1. the reaction SiH3OH* → SiH2OH* + H* on Si-terminated tetragonal WSi2(112): r²SCAN+rVV10//rev-vdW-DF2 (remark: the same calculation in rev-vdW-DF2 missed its lab check) forward activation barrier from the adsorbed reactant 0.45 eV, transition-state energy relative to the gas-phase reactant -0.27 eV